## AlBF4S in C2, #5, spin-unpolarized
r2SCAN+rVV10 results
formation energy: -2.82 eV per atom

## NiPtSc2 in Fm-3m, #225
DFT (r2SCAN) results
formation energy: -0.91 eV per atom

## Cu3Re2O10 in P-1
r2SCAN+U+rVV10 results
formation energy: -1.27 eV per atom

## Zr2AlSb2 in Imm2
r2SCAN+rVV10 results
formation energy: -0.69 eV per atom

## pyrochlore Cd2O7Os2
hybrid DFT (HSE06) results
formation energy: -1.05 eV per atom

## O9V4Zn2 in P-1, #2
r2SCAN+U results
formation energy: -2.25 eV per atom

## CuFe2Hf3Sn3 in P-62m, #189
DFT (r2SCAN) results
formation energy: -0.21 eV per atom

## Sb2B4O8(C2O4) in P21/c
r2SCAN+rVV10 results
formation energy: -1.86 eV per atom

## Al5Au2Mg3 in C2/c, #15
DFT-PBEsol results
formation energy: -0.30 eV per atom

## BeMgO3Zn in Pmn21, #31
DFT (r2SCAN) results
formation energy: -2.44 eV per atom

## HfZn3 in I4/mmm, #139
DFT (r2SCAN) results
formation energy: -0.22 eV per atom

## FeTa2S6 in P-1, no spin
r2SCAN+rVV10 results
formation energy: -0.96 eV per atom

## CoPdZn2 in Fm-3m, #225
DFT-PBEsol results
formation energy: -0.24 eV per atom

## Bi5ScSn3 in P4/nmm, #129
r2SCAN+rVV10 results
formation energy: -0.12 eV per atom

## O7RuV2 in Fmmm, #69
r2SCAN+rVV10 results
formation energy: -1.98 eV per atom

## CuF5Mg3Sb in Amm2, #38
r2SCAN+rVV10 results
formation energy: -2.65 eV per atom